Computed values

Formula & Symmetry & System & Theory & Result & experiment \\
\hline
Pd2Ga & Pnma & - & PBEsol, quasi-harmonic to first order & α$_L$ (directional mean, 300 K, PBEsol) 12.1 ppm/K; average linear thermal expansion coefficient from 300 to 1000 K calculated with PBEsol 12.5 ppm/K; average Grüneisen parameter at room temperature (PBEsol) 2.26; thermal pressure coefficient αK_T at room temperature (PBEsol) 6.30 MPa/K & - \\
(211) Au$_2$CdTi surface & Fm$\bar{3}$m, cubic & - & GGA-PBEsol & work function Φ 4.35 eV & - \\
MgZn2O3 & P-3m1 & - & HSE & net spin moment 0.00 μB per atom & - \\
SrCaAl4 & F-43m & - & r2SCAN, from the optical spectrum & plasma frequency of the Drude term 5.56 eV & - \\
Li$_6$O$_9$Si$_2$Ti & Cmc2$_1$, orthorhombic & wavelength: 1064 & at 1064 nm, r2SCAN carried to HSE06's gap by Miller's rule & maximum phase-matched effective nonlinear coefficient at 1064 nm 0.16 pm/V; squared phase-matched non-linear coefficient over refractive index cubed at 1064 nm 0.01 pm²/V²; powder SHG coefficient at 1064 nm 0.62 pm/V; d$_{max}$ at 1064 nm for E(2ω) ∥ E(ω) 1.49 pm/V & - \\
2H-S$_2$W & P6$_3$/mmc, hexagonal & - & r2SCAN+D4 & computed smallest direct bandgap minus fundamental bandgap of an isolated layer 0.00 eV; IP of the freestanding monolayer 5.93 eV; ΔE$_{vac}$ across an isolated layer 0.00 eV; computed E$_g$(monolayer) − E$_g$(bulk) 0.78 eV; isolated-layer net areal moment density m/A 0 μB per nm² & - \\
F$_2$O$_2$W & Fmm2, orthorhombic & - & r2SCAN+rVV10 & heat of formation -2.65 eV atom⁻¹ & - \\
CKO$_6$Re & I$\bar{4}$, tetragonal & - & r²SCAN & volumetric mass density 2.47 g/cc; energy relative to the most stable decomposition products 61 meV/atom; cohesive energy 5.39 eV atom⁻¹ & - \\
Ag$_2$S$_4$SiZn & Pc, monoclinic & - & r²SCAN & net spin moment 0.00 μB per atom & - \\
BeLiSi & P$\bar{6}$m2, hexagonal & - & r²SCAN & volumetric mass density 1.91 g/cc; energy relative to the most stable decomposition products 94 meV/atom; cohesive energy 3.40 eV atom⁻¹; D(E$_F$) 0.17 per eV per atom & - \\
MoSbTi$_4$ & P$\bar{3}$m1, trigonal & - & r²SCAN & volumetric mass density 6.57 g/cc; energy relative to the most stable decomposition products 139 meV/atom; cohesive energy 4.68 eV atom⁻¹; D(E$_F$) 0.86 per eV per atom & - \\
AsO$_5$V & C2/c, monoclinic & - & r2SCAN+rVV10 & computed E$_{gap}$ 2.56 eV & - \\
Br$_2$Li$_3$N$_3$ & C2/m, monoclinic & - & r²SCAN & heat of formation -0.90 eV atom⁻¹ & - \\
Lu$_3$Mg$_3$Pd$_2$Rh & P$\bar{6}$2m, hexagonal & - & GGA-PBE & volume per atom 20.7 A^3/atom & - \\
Ge$_7$Si$_5$ & P31m, trigonal & - & r2SCAN+rVV10 & net spin moment 0.00 μB per atom & - \\
BrCaCl & Pnma, orthorhombic & - & r2SCAN+rVV10 & volume per atom 24.1 A^3/atom & - \\
Ge$_3$Na$_2$P$_3$ & C2/m, monoclinic & - & r2SCAN+rVV10 & heat of formation -0.32 eV atom⁻¹ & - \\
Ba$_8$Br$_{16}$O$_3$ & Pm, monoclinic & - & r2SCAN+rVV10 & net spin moment 0.00 μB per atom & - \\
RaPb2Cl6 & P321 & - & vdW-DF-cx & net spin moment 0.00 μB per atom & - \\
Cs2NiH6 & Fm-3m & - & r2SCAN+rVV10 & computed E$_{gap}$ 3.66 eV & - \\
B$_2$TaTi & P$\bar{1}$, triclinic & without spin polarization & r²SCAN & volume per atom 10.9 A^3/atom & - \\
Ni$_2$P$_2$V & R$\bar{3}$m, rhombohedral & - & r²SCAN & volume per atom 12.2 A^3/atom & - \\
AlInS$_3$ & Cc, monoclinic & - & HSE06+D3 & computed direct band gap 2.79 eV; volumetric mass density 3.44 g/cc; energy relative to the most stable decomposition products 66 meV/atom & - \\
calcite-type GaBO3 & R-3c & - & HSE & net spin moment 0.00 μB per atom & - \\
Cs$_2$GeI$_4$ & Cmcm, orthorhombic & - & GGA-PBE & volumetric mass density 4.06 g/cc; energy relative to the most stable decomposition products 11 meV/atom; cohesive energy 2.53 eV atom⁻¹ & - \\
Rh$_2$Sr & Fd$\bar{3}$m, cubic & - & r²SCAN & computed E$_{gap}$ 0.00 eV & band gap = 0 eV (C15, a metal, no gap) \\
AuLi$_3$Te$_2$ & Ibam, orthorhombic & - & r2SCAN+rVV10 & volume per atom 23.9 A^3/atom & - \\
K5Li5Sb2 & P-3m1 & - & r²SCAN & line resistivity at 8 nm linewidth and 300 K (square cross-section, r2SCAN) 31.3 μΩ-cm & - \\
BaO$_2$Pd & P4/mmm, tetragonal & - & r²SCAN & volume per atom 15.9 A^3/atom & - \\
B$_7$F$_6$Y$_6$ & C2/m, monoclinic & - & r2SCAN+rVV10 & lowest plasma energy ħω_p over all polarisations 0.76 eV; solar absorption efficiency of a flat surface 60 %; −Re(ε)/Im(ε) at a wavelength of 633 nm 0.00; optical reflectivity at a wavelength of 633 nm 22 %; visible light transmittance of a film 10 nm thick 66 %; reflectance difference between polarizations at 633 nm 6 points & - \\
B$_4$MnMoW$_2$ & Pmm2, orthorhombic & - & r²SCAN & net spin moment 0.33 μB per atom & - \\
LaSSb & Imm2, orthorhombic & - & r²SCAN & net spin moment 0.00 μB per atom & - \\